1. Bi2GaIn6, (001) surface slab, thickness ≈ 8 Å, indices referred to the ordered cell, Hg substituted for the outermost In: BLYP workfunction 4.0 eV
2. (100) Ca2Sr3Ba4 surface in C2/m, 9.0 Å thick film: GGA-PBEsol workfunction 2.3 eV